GGA-PBE run on orthorhombic TbMnO3 (remark: the highest of several in any direction) finished: ωLO(q → 0) = 656 cm⁻¹